DFT results

- O3 adsorbed on Rh(211) precovered with 7.5 O per nm², 1.07 nm² cell: rev-vdW-DF2 (remark: a stray imaginary mode, so a lower structure may lie near; an adsorbed state may be short-lived; it may split as it lands) q_Bader(ads) -0.89 e, ΔΦ_ads 0.42 eV, highest adsorbate normal-mode frequency (harmonic approximation) 710 1/cm
- atomic H adsorbed on Ru(10-15) precovered with 3.0 tmm per nm², 1.35 nm² cell, tmm: trimethylenemethane: rev-vdW-DF2 (remark: the search may have missed a lower arrangement of the layer) q_Bader(ads) -0.26 e, ΔΦ_ads 0.03 eV, highest adsorbate normal-mode frequency (harmonic approximation) 1130 1/cm